Simulation summary

Compound & Symmetry & System & Theory & Result \\
\hline
gallium mononitride & P6_3mc & wurtzite, (11-22)[11-2-3] shear, all other stress components relaxed & r²SCAN & shortest Ga–N bond length at peak stress among bonds present in the unstrained crystal 1.93 Å; maximum Ga–N bond length at peak stress (bonds as defined in the unstrained crystal) 2.01 Å \\
gaseous Ga(NMe2)3⁺ & - & doublet, cation of: tris(dimethylamido)gallium & ωB97X-D3(BJ) & length of the shortest bond between central Ga and ligand N 1.784 Å; maximum Ga–N distance (central atom to ligand) 1.993 Å; minimum N-Ga-N angle 110 degrees; largest ∠N–Ga–N 140 degrees \\
gaseous Ga(iPr-amd)3 & - & iPr-amd: N,N'-diisopropylacetamidinato & PBE0-D3(BJ) & shortest centre–ligand Ga–N bond length 2.058 Å; largest Ga-N separation between central Ga and a ligand N 2.103 Å; intrinsic atomic orbital (IAO) charge of the central Ga atom 0.86 e; QTAIM charge on the central Ga 1.84 e \\